Calculated properties

* diamond cubic Si in Fd-3m, Sr on Si's site: r2SCAN with HSE06 band edges (remark: not converged with the cell's size; a charge may not be stable; unreliable, as a larger cell changes the relaxation energy greatly) lattice relaxation energy for hole capture by the 0 charge state 0.06 eV
* 4H-carborundum, Ga$_\text{Si}$-O$_\text{i}$, 4H polytype, charge 0, spin 1/2, on the quasi-cubic site of Si, about Cs symmetry, nucleus: Ga with 3 C at 1.94 to 1.96 Å and 1 O at 2.01 Å, part of the defect, 2.45 Å from the atom with the most spin: DD-PBE0 on HSE06 geometries C$_{Q}$(⁶⁹Ga) 89.3 MHz, net spin within the atom's Voronoi cell 0.009 electrons
* wurtzite zinc(II) oxide, Ag$_\text{Zn}$-F$_\text{O}$, most stable geometry for each charge state: DFT-r2SCAN (remark: not checked against measurements) relaxation volume for q = +1, E$_{F}$ at the VBM 11.3 Å3, relaxation volume at charge +1, Fermi level at the bottom of the conduction band 12.9 Å3, dΔE_f/dε for (001) in-plane biaxial strain (positive in tension), q = +1, ε$_{F}$ = 0 at the VBM -171 meV/%, minimum ∂E$_{form}$/∂ε over orientations, uniaxial tension along [100] with lateral relaxation, charge state +1, Fermi level at E$_{v}$ -69 meV/%, upper limit over orientations of the formation energy vs. tensile strain slope, uniaxial stress along [100], charge +1, Fermi energy at the valence band edge -33 meV/%
* a-InGaZnO (In:Ga:Zn = 3:1:2), Zn atom (bonded to 4 O; 3.58 Å from the defect) at an O vacancy (charge 0; the missing O was bonded to 3 In and 1 Ga; nearest metals In at 1.9 Å, In at 2.1 Å, In at 2.3 Å, Ga at 2.9 Å and Zn at 3.3 Å): HSE06 on r2SCAN geometries (remark: such values missed their lab check; a learned potential made the glass) ⁶⁷Zn C_Q 13.4 MHz
* the reaction N2O* → N2* + O* on Ir(111) precovered with 1.9 (Cp) per nm², 1.61 nm² cell: harmonic transition-state theory on optB88-vdW//rev-vdW-DF2 (remark: the same calculation in rev-vdW-DF2 missed its lab check on clean surfaces' barriers; the layer has a lower arrangement that the search missed; counts from the reactant's rearranged layer; the top may be too high, as its layer is in a higher form than the reactant's) log₁₀(k_−1/s⁻¹), reverse step, per site with θ = 1 for each reacting adsorbate, T = 300 °C -5.6, log₁₀ of the reaction probability per gas-surface collision at 300 °C, without blocking by the layer 0.0
* amorphous In-Ga oxide (In:Ga = 2:1), O atom (bonded to 1 In and 2 Ga; 2.70 Å from the defect) at interstitial H (charge -1; as H on metal; nearest metals Ga at 1.6 Å, In at 2.1 Å, Ga at 3.0 Å, Ga at 3.1 Å and Ga at 3.4 Å): LAK on r2SCAN geometries (remark: such values missed their lab check; a learned potential made the glass; usually not the lowest form at this charge) C_Q (e²qQ/h) of ¹⁷O 3.73 MHz
* dissociation of adsorbed CH$_{3}$CH(CH$_{3}$)OH into adsorbed CH$_{3}$CH(CH$_{2}$)OH and H on the Rh(111) surface precovered with 1.9 MeCp ligands per nm², in-plane cell area 1.57 nm²: r2SCAN+rVV10//rev-vdW-DF2 (remark: the same calculation in rev-vdW-DF2 missed its lab check on clean surfaces' barriers; the slab's lower magnetic state isn't used; it binds differently on the clean surface; the clean surface's cell may differ in width) transition-state energy relative to that on the clean surface, both referenced to the gas phase 0.21 eV
* a free-standing (110) film of 6 cation layers cut from tetragonal (P42/nmc) Hf0.5Zr0.5O2, indexed on a 3.6 × 3.6 × 5.2 Å cell, Hf and Zr in alternate planes, with 2 × (O replaced by 2 F) on each face per 26 Å² cell: one-shot HSE06 on r2SCAN+rVV10 orbitals and geometries (remark: not checked against measurements; the bare film is only metastable; it may have no barrier to the lower form; only metastable) reaction energy relative to the bare film per O replaced by 2 F, consuming HF and releasing H$_{2}$O (negative if favorable) -2.599 eV, ionization energy shift with respect to the bare film (referenced to the bulk band edge, average of both faces) 0.16 eV